DFT results

Formula & Symmetry & Method & Remark & Enthalpy of mixing ΔH_mix from the Pm-3m end members BaTiO3 and SrTiO3 [meV atom⁻¹] \\
\hline
BaSr2Ti3O9 & P-3m1, No. 164 & LAK & doubtful: it includes the strain energy of another functional's geometry & 5.288 \\